| Compound | Symmetry | Case | Theory | Remark | Defect formation energy [eV] |
|---|---|---|---|---|---|
| cubic BaLi₃O₁₂Ta₄ | Im3̄ | neutral vacancy on the O sublattice, 40-atom cell, from the pure elements | WC | doubtful: it includes the strain energy of another functional's geometry | 6.81 |
| monoclinic B₂GaP₃ | Cm | neutral vacancy on the B sublattice (site 4 of 4), 24-atom cell, from the pure elements | r2SCAN+rVV10 | doubtful: the cell, or its vacuum, may be too small for this result | 2.43 |
| BaMo2F8 | Immm | neutral Cu interstitial, 33-atom cell, from the pure elements | mBEEF | not the ground state; doubtful: it includes the strain energy of another functional's geometry | 3.33 |
| Sr3ScIn12 | P4/mmm | neutral Sc-on-Sr antisite (site 2 of 2), 32-atom cell, from the pure elements | DFT-PBEsol | - | 0.10 |
| Sr2Pt3PdAl4 | P-4m2 | neutral Al-on-Pt antisite (4-fold site), 30-atom cell, from the pure elements | MACE-MPA-0 (machine-learned potential) | - | 1.82 |
| orthorhombic N₄VW₃ | Pmm2 | neutral vacancy on the W sublattice (site 2 of 3), 32-atom cell, from the pure elements | DFT-r2SCAN | - | -2.33 |
| ZrNiCuAl | P-3m1 | neutral Ni vacancy, 32-atom cell, from the pure elements | DFT-r2SCAN | - | 1.90 |
| tetragonal yttrium platinum borocarbide (YPt₂B₂C) | I4/mmm | neutral C interstitial, 30-atom cell, from the pure elements | PET-MAD-S 1.6 (machine-learned potential) | - | 2.99 |
| In7AlP7As | Pm | neutral P vacancy (site 2 of 7), 32-atom cell, from the pure elements | DFT-r2SCAN | - | 2.60 |
| monoclinic O₄TaV | P2/c | neutral vanadium-on-Ta antisite defect, 24-atom cell, from the pure elements | DFT-HSE06 | doubtful: it includes the strain energy of another functional's geometry | 2.63 |
| MgPbSSe | P-6m2 | neutral Se-on-Pb antisite, 32-atom cell, from the pure elements | DFT-HSE06 | doubtful: it includes the strain energy of another functional's geometry | 2.07 |
| CaIn6Sn | P4/mmm | neutral Ca vacancy, 32-atom cell, from the pure elements | r2SCAN+SOC | doubtful: it includes the strain energy of another functional's geometry | 1.82 |
| trigonal As₅B₂Ga₄Sb | P3m1 | neutral As-on-B antisite defect (site 2 of 2), 36-atom cell, from the pure elements | DFT-r2SCAN | - | -0.29 |
| monoclinic Al₄B₃GaN₈ | Cm | neutral N interstitial, 48-atom cell, from the pure elements | DFT (LDA) | doubtful: it includes the strain energy of another functional's geometry | 1.26 |
| WMoSi4C6 | P3m1 | neutral C vacancy (site 5 of 6), 48-atom cell, from the pure elements | DFT-r2SCAN | - | 2.03 |
| TaCuGe2 | P4/nmm | neutral Cu-on-Ta antisite, 32-atom cell, from the pure elements | DFT-PBEsol | - | 2.11 |
| monoclinic Ge₁₀SiSn | Cm | neutral Si interstitial, 36-atom cell, from the pure elements | DFT-HSE06 | doubtful: it includes the strain energy of another functional's geometry | 3.77 |
| ScBiS2 | P1 | neutral S vacancy (site 2 of 4), 32-atom cell, from the pure elements | DFT-r2SCAN | doubtful: a reported test of magnetic order or of stability may not show what is said of it | 2.41 |
| tetragonal BIr₂NiSc | P4/mmm | neutral Ni-on-Ir antisite defect, 30-atom cell, from the pure elements | DFT-HSE06 | doubtful: it includes the strain energy of another functional's geometry | 0.73 |
| rhombohedral CdS₄Zn₃ | R3m | neutral vacancy on the Zn sublattice (site 1 of 3), 32-atom cell, from the pure elements | DFT-HSE06 | doubtful: it includes the strain energy of another functional's geometry | 5.33 |
| Ni2PO5 | Fddd | neutral H interstitial, 32-atom cell, from the pure elements | DFT-PBEsol | - | -0.13 |
| tetragonal GeNi₁₄V | P4/mmm | neutral vacancy on the Ni sublattice (site 3 of 5), 32-atom cell, from the pure elements | SevenNet-0 (machine-learned potential) | - | 1.23 |
| trigonal PtS₁₀Sn₄ | P3̄m1 | neutral vacancy on the S sublattice (site 2 of 5), 45-atom cell, from the pure elements | DFT-PBEsol | doubtful: it includes the strain energy of another functional's geometry | 1.38 |
| trigonal BaLi₂Sb₂Sr | P3̄m1 | neutral Sr-on-Li antisite defect, 24-atom cell, from the pure elements | DFT (LDA) | doubtful: it includes the strain energy of another functional's geometry | 0.77 |
| tetragonal Pb₄Se₃Te | I4/mmm | neutral H in an interstitial position, 40-atom cell, from the pure elements | DFT-PBEsol | doubtful | 0.73 |
| tetragonal Ba₃Cu₂O₅S₂Sc₂ | I4/mmm | neutral vacancy on the O sublattice (site 1 of 2), 28-atom cell, from the pure elements | DFT-PBEsol | - | 6.37 |
| monoclinic C₄Ta₇W | Pm | neutral C interstitial, 24-atom cell, from the pure elements | DFT-HSE06 | doubtful: it includes the strain energy of another functional's geometry | 0.04 |
| tetragonal AlSiTa₄ | P4/mcc | neutral B in an interstitial position, 24-atom cell, from the pure elements | WC | doubtful: it includes the strain energy of another functional's geometry | 0.55 |
| triclinic Cd₂HgS₈Zn₅ | P1 | neutral vacancy on the Zn sublattice (site 4 of 5), 32-atom cell, from the pure elements | DFT-r2SCAN | - | 4.47 |
| Ca2TiO4 | Fddd | neutral Ti vacancy, 28-atom cell, from the pure elements | SCAN+rVV10 | doubtful: it includes the strain energy of another functional's geometry | 15.62 |
| tetragonal Ca₂Pt₃RhSn₄ | P4̄m2 | neutral Rh-on-Pt antisite defect (4-fold site), 30-atom cell, from the pure elements | r2SCAN+SOC | doubtful: it includes the strain energy of another functional's geometry | 0.02 |
| orthorhombic Ba₈Pt₅ | Amm2 | neutral vacancy on the Ba sublattice (4-fold site), 26-atom cell, Pt-rich | r2SCAN+SOC | doubtful: it includes the strain energy of another functional's geometry | 0.42 |